First-principles data

Ta4N5 in I4/m, #87, H interstitial, a further low-energy defect structure, 1 N adjacent to the H atom, which lies 1.22 Å from the closest ideal N site | r²SCAN | shortest H-N distance: 1.04 Å